Computed values

Within r²SCAN, ordered In₀.₅Ga₀.₂₅Al₀.₂₅Sb (space group #160) is found to have a formation energy per atom of -0.2 eV atom⁻¹.
ordered InGa₀.₅Al₀.₅O₃ (space group #146) ((0001) plane strained biaxially by +3%) was studied in HSE06@PBE, where its calculated band gap Eg equals 3.4 eV.
Within GGA-PBEsol, LaGaTe₂H₂ (space group #25) is found to have a calculated band gap Eg of 0.0 eV.
Within LDA, MoGe (space group #198) is found to have a N(E) within ~0.2 eV of EF of 0.759 states/eV per atom.
B₂CS (space group #160) (+2.4% biaxial strain parallel to (11-20), zero out-of-plane strain) was studied in PET-MAD-S 1.6 (machine-learned potential), where its energy difference ΔE with respect to the unstrained lattice equals 13.30 meV per atom and its average of the two in-plane principal stresses (tension taken as positive) equals 9.131 GPa.
Within GGA-PBE, Ga2NSb (space group P3m1) is found to have a mean Fermi velocity ⟨vF⟩ of 5.018 10⁵ m/s.
Ga₂Al₂B₃As₇ (space group #119) was studied in GGA-PBEsol, where its unit-cell parameter a equals 3.699 Å, its c lattice constant equals 38.05 Å, its mass density equals 4.787 g/cm3, its average distance from each atom to its closest neighbor equals 2.249 Å, its shortest Ga–X distance (X in the first shell) equals 2.394 Å and its maximum distance from Ga to its first-shell neighbors equals 2.395 Å.
ordered HgSe₀.₂₅Te₀.₇₅ (space group #160) was studied in GGA-PBE, where its lowest zone-center optical phonon frequency (negative if imaginary) equals 16.72 cm-1.
Within GGA-PBE, BaSrHfSnO₆ (space group #82) is found to have a mass density of 7.205 g/cm3, an average distance from each atom to its closest neighbor of 2.214 Å and a unit-cell parameter a of 5.843 Å.
InGa2As3 (space group Imm2) (+0.5% biaxial strain in the (010) plane) was studied in GGA-PBE, where its mean atomic volume equals 26 Å³ per atom.
FeCoPtNi (space group Pmmm) (+1% biaxial strain in the (001) plane) was studied in GGA-PBE, where its calculated band gap Eg equals 0.0 eV.
SiO2 (space group P6222) (+1.5% biaxial strain in the (0001) plane, other dimensions held) was studied in GGA-PBEsol, where its energy difference ΔE with respect to the unstrained lattice equals 5.275 meV per atom and its average of the two in-plane principal stresses (tension taken as positive) equals 4.109 GPa.
Within GGA-PBE, Cu₄BN₂Cl (space group #123) is found to have a mean atomic volume of 13 Å³ per atom.
Re₃B (space group #63) (-1.5% biaxial strain parallel to (001), zero out-of-plane strain) was studied in r²SCAN, where its N(E) within ~0.2 eV of EF equals 0.533 states/eV per atom, its energy difference ΔE with respect to the unstrained lattice equals 16.55 meV per atom and its average of the two in-plane principal stresses (tension taken as positive) equals -14.61 GPa.
Within r²SCAN, YSc₄AlN₆ (space group #8) is found to have a ⟨d⟩ from the Al site to its 6 NNs of 2.195 Å.
ordered Hf₀.₅Ti₀.₅PtS₄ (space group #12) was studied in PET-MAD-S 1.6 (machine-learned potential), where its bulk elastic modulus equals 43 GPa.
Within GGA-PBEsol, ordered In₀.₅Al₀.₅As₀.₅Sb₀.₅ (space group #25) ((001) plane strained biaxially by -0.5%) (remark: doubtful: the gap is so narrow that the bands may be crossed or inverted) is found to have a calculated lowest direct bandgap of 0.029 eV.
Within GGA-PBEsol, Al₂NP (space group #160) (remark: doubtful: the k-mesh, or the interpolation on it, may be too coarse) is found to have a shear modulus (VRH average) of 37.05 GPa, a Young's modulus (Voigt–Reuss–Hill average) of 98.87 GPa, an elastic constant C11 of 127.5 GPa, an elastic constant C12 of 54.94 GPa, an elastic constant C13 of 83.21 GPa and an elastic constant C33 of 271.9 GPa.
Within AM05, ordered W₀.₅Mo₀.₅N (space group #156) ((11-20) plane strained biaxially by +0.75%) is found to have a mean atomic volume of 12 Å³ per atom.
Cs2AgInCl6 double perovskite (space group Fm-3m) was studied in GGA-PBEsol, where its calculated band gap Eg equals 0.8 eV.
Within PET-OMat-S (machine-learned potential), ordered CdGe₀.₅Si₀.₅O₃ (space group #146) (+1.6% [0001] uniaxial strain) is found to have a mean atomic volume of 11 Å³ per atom.
Ba₄Ti₃O₁₀ (space group #64) was studied in GGA-PBEsol, where its mean atomic volume equals 14 Å³ per atom.
BaHfSi₃O₉ (space group #188) was studied in HSE06@PBE, where its calculated band gap Eg equals 6.5 eV.
Within revTPSS, ordered Si₀.₅Ge₀.₅ (space group #119) is found to have a N(E) within ~0.2 eV of EF of 0.360 states/eV per atom.
Within GGA-PBE, InAlO₃ (space group #155) (remark: doubtful) is found to have a hole eff. mass (directional harmonic avg.) of 1.814 m₀.
MnFePd6 (space group Fm-3m) (+1.5% biaxial strain in the (001) plane) was studied in GGA-PBEsol, where its magnetic moment per atom equals 1.1 μ_B/atom.
BiScO3 (space group P3m1) was studied in GGA-PBEsol, where its ε(0) equals 77.
Within GGA-PBEsol, GaAl₆N₇ (space group #160) is found to have a hole eff. mass (directional harmonic avg.) of 0.725 m₀.
Within PBE0, ordered Sc₀.₅Al₀.₅N (space group #164) is found to have a calculated lowest direct bandgap of 3.221 eV.
Cs₂Ru₂Fe₂O₇ (space group #2) was studied in PBE+U, where its highest spin magnetic moment among all atomic sites equals 4.040 Bohr magnetons.
An ultrathin sheet of ordered GaSe₀.₇₅S₀.₂₅ was studied in r²SCAN, where its average distance from each atom to its closest neighbor equals 2.413 Å, its z_max − z_min of the atomic positions equals 4.797 Å, its unit-cell parameter a equals 3.724 Å, its unit-cell edge length b equals 6.445 Å and its ⟨d⟩ from the Ga site to its 4 NNs equals 2.434 Å.
Pd₄Se (space group #114) was studied in PET-OMat-S (machine-learned potential), where its formation energy per atom equals -0.2 eV atom⁻¹.